Simulation summary

r2SCAN+D3(BJ) predicts that an Al_{Pt} center in L12 Pt3Sn (Pm-3m, cubic) (site fraction 1/24) has a ΔE_sub of -0.5 eV. DFT-PBEsol predicts that an Au_{Ta} center in Ba2LaTaO6 (R-3, rhombohedral) (site fraction 1/4) has a ΔE_sub of 10.2 eV. rev-vdW-DF2 predicts that a W_{Pd} center in delta-Pd2Al3 (P-3m1, trigonal) (site fraction 1/18) (remark: doubtful: it includes the strain energy of another functional's geometry) has a ΔE_sub of 3.5 eV. DFT-r2SCAN gives a Pb_{As} center (next to 6 Hf) in Hf3ZrBi2As2 (P3m1, trigonal) (site fraction 1/8) a ΔE_sub of 2.8 eV. r2SCAN+SOC predicts that Zn substituting for Mg in CaMgP (I4/mmm) (1 in 10) (remark: doubtful: it includes the strain energy of another functional's geometry) has a ΔE_sub of 0.5 eV. DFT-r2SCAN gives a Bi_{Sr} center in cubic SrTiO3 (Pm-3m, cubic) (site fraction 1/8) a ΔE_sub of 6.3 eV. SOGGA gives an Au_{Zn} center in ilmenite-type ZnGeO3 (R-3, rhombohedral) (site fraction 1/8) (remark: doubtful: it includes the strain energy of another functional's geometry) a ΔE_sub of 5.1 eV. DFT-HSE06 gives Pd substituting for Sc in rock-salt ScSe (Fm-3m) (1 in 16) (remark: doubtful) a ΔE_sub of 0.5 eV. r2SCAN+SOC gives an As_{Ge} center in Ta6AlGe (Pm-3, cubic) (site fraction 1/4) a ΔE_sub of -0.2 eV. BLYP+D3(BJ) predicts that a P_{Te} center (next to 3 Cd and 1 Hg) in MgCdHg3Te5 (Cm, monoclinic) (site fraction 1/15) has a ΔE_sub of 0.9 eV. DFT-HSE06 gives a Zn_{In} center in Pd3InSn2 (C2/m, monoclinic) (site fraction 1/6) a ΔE_sub of 0.4 eV. DFT-PBEsol gives a Ta_{Pt} center in damiaoite (PtIn2) (site fraction 1/8) a ΔE_sub of 4.0 eV. DFT-r2SCAN predicts that a Li_{Au} center (12-fold site) in MgAu5Bi (P4/mmm, tetragonal) (site fraction 1/20) has a ΔE_sub of -0.8 eV. PET-MAD-S 1.6 (machine-learned potential) predicts that an Al_{B} center in Sc2Rh5GaB2 (P4/mbm, tetragonal) (site fraction 1/8) has a ΔE_sub of 0.5 eV. MS1 gives a Sn_{Sb} center (site 3 of 3) in Ga6PAs2Sb3 (P1, triclinic) (site fraction 1/6) (remark: doubtful: it includes the strain energy of another functional's geometry) a ΔE_sub of 0.6 eV. DFT-PBEsol predicts that Au substituting for Ag in LaAgO (P4/nmm) (1 in 8) has a ΔE_sub of -0.7 eV. MACE-MPA-0 (machine-learned potential) predicts that a Sb_{Si} center (next to 1 Ge and 3 Si) in ordered Si0.5Ge0.25Sn0.25 (P2/m, monoclinic) (site fraction 1/16) has a ΔE_sub of 0.2 eV. OFR2 gives a Ge_{Cu} center in fcc Cu (site fraction 1/27) (remark: doubtful: it includes the strain energy of another functional's geometry) a ΔE_sub of 0.1 eV. r2SCAN+D3(BJ) gives V substituting for Zr in Zr2Ag3 (I4/mmm) (1 in 10) a ΔE_sub of 1.1 eV. DFT-r2SCAN predicts that an Al_{V} center in MgVO3 (Cmcm, orthorhombic) (site fraction 1/8) (remark: doubtful: the cell's symmetry or starting geometry may have kept it from a lower structure) has a ΔE_sub of 0.2 eV. DFT-HSE06 gives a N_{O} center (next to 1 V) in CaV2O5 (Pmmn, orthorhombic) (site fraction 1/20) (remark: not the ground state) a ΔE_sub of 3.6 eV. DFT-HSE06 gives a Nb_{Cr} center in Cr3Ir (Pm-3n, cubic) (site fraction 1/24) a ΔE_sub of -1.5 eV. DFT-r2SCAN gives Cr substituting for Al (next to 3 C) in Al6C3N2 (R-3m) (1 in 18) (remark: doubtful) a ΔE_sub of 1.7 eV. DFT-HSE06 gives a Mg_{Nb} center in A15 Nb3Si (Pm-3n, cubic) (site fraction 1/24) a ΔE_sub of 0.8 eV. DFT-HSE06 gives an Al_{Mg} center in MgGa2 (I4/mmm, tetragonal) (site fraction 1/9) a ΔE_sub of 0.3 eV. vdW-DF2 gives a Ti_{Pt} center (next to 2 Cu and 10 Pt) in Pt7Cu (Fm-3m, cubic) (site fraction 1/28) (remark: doubtful: it includes the strain energy of another functional's geometry) a ΔE_sub of -3.4 eV. r2SCAN+rVV10+SOC gives a Zr_{Ca} center in Ca2IrPt3Si4 (C222, orthorhombic) (site fraction 1/6) (remark: doubtful: it includes the strain energy of another functional's geometry) a ΔE_sub of 0.2 eV. SOGGA11 predicts that a Si_{Ge} center in Ni5CuGe2 (Pbam, orthorhombic) (site fraction 1/8) (remark: doubtful: it includes the strain energy of another functional's geometry) has a ΔE_sub of -0.1 eV. vdW-DF-C09 predicts that a Ti_{In} center in AuIn2 (Fm-3m, cubic) (site fraction 1/16) (remark: doubtful: it includes the strain energy of another functional's geometry) has a ΔE_sub of 0.5 eV. DFT-PBEsol gives an Ag_{Zn} center (site 1 of 2) in InZnBr3 (P1, triclinic) (site fraction 1/6) a ΔE_sub of 1.7 eV. MACE-MPA-0 (machine-learned potential) gives a Pt_{Si} center in stannite-type Cu2HgSiTe4 (site fraction 1/5) a ΔE_sub of 0.3 eV. DFT (LDA) predicts that a Te_{S} center in Pd3Sn2S2 (I213, cubic) (site fraction 1/8) (remark: doubtful: it includes the strain energy of another functional's geometry) has a ΔE_sub of 1.2 eV.